First-principles data

Compound; Symmetry; System; Functional; Remark; Eb to the dislocation (Eb > 0 attractive), EF − E_VBM = 0.09 eV [eV]; Eb to the dislocation (Eb > 0 attractive), EF − E_VBM = 0.97 eV [eV]
silicon; Fd-3m, #227; Al on Si's site at the 90° Shockley partial, Burgers vector 1/6⟨112⟩, line along ⟨110⟩, glide plane (111), core structure: glide set, with the double-period reconstruction, one defect per 15.4 Å of line; HSE06 on r2SCAN geometries; the same calculation in r2SCAN missed its lab check; 0.51; 0.51